crystal; symmetry; case; theory; remark; result
1T-PdSe₂; P-3m1; -; PBEsol+DMFT; -; "largest long-lived d-shell local moment in the paramagnetic state 0.029 Bohr magnetons; largest instantaneous d-shell magnetic moment 0.960 Bohr magnetons; quasiparticle mass enhancement 1.036"
KNaSn₂Cl₆; R3; -; HSE06; -; calculated direct gap Eg,dir 4.191 eV
SrPt₂B₂N; I4/mmm; at a pressure of 5 GPa; PBEsol; -; lowest ω_opt(Γ) (< 0 if imaginary) 97.74 cm-1
RhAgCu₄; F-43m; -; optB86b-vdW; -; formation energy 0.11 eV per atom
Ti₄GeC₂Sb; P-6m2; -; OFR2; -; mean atomic volume 14.0 Å3/atom
Cd2Mg3STe4; R3m; -; PBEsol; without LO-TO splitting; highest-frequency Γ mode without LO–TO splitting 284 cm-1
ZrSn₂S₂Se₄; P3m1; uniaxial [0001] strain of +1.2%; HSE06+D3(BJ); -; mean atomic volume 23.7 Å3/atom
SrZnSn₃; I4mm; -; HSE06; -; DOS near EF (about ±0.2 eV) 0.315 states/eV per atom
SnTaNbS₄O₂; Cm; -; revTPSS; -; DOS near EF (about ±0.4 eV) 0.258 states/eV per atom
Be₂PbS₃; P-3m1; -; r2SCAN; -; formation energy -0.50 eV per atom
InGaSc₄N₆; Cm; -; vdW-DF-cx; -; calculated direct gap Eg,dir 1.525 eV
HfAlSi; P-62m; -; PET-OMAD-S (machine-learned potential); -; "G_VRH 62.23 GPa; E_VRH 160.4 GPa; second-order elastic constant C11 204.2 GPa; second-order elastic constant C12 93.44 GPa; second-order elastic constant C13 82.94 GPa; second-order elastic constant C33 213.0 GPa"
In₃AlP₂As₂; C2; -; SevenNet-0 (machine-learned potential); -; formation energy -0.31 eV per atom
ordered Zr₀.₂₅Ti₀.₇₅Se₂; Cm; -; HSE06; -; calculated Eg 0.85 eV
SrTiO₃; Imma; -; PBEsol; -; frequency of the highest optical mode at Γ in the computed cell 820.9 cm-1
ScInAl₂N₄; P-4m2; at a pressure of 5 GPa; PBEsol; -; mean atomic volume 12.2 Å3/atom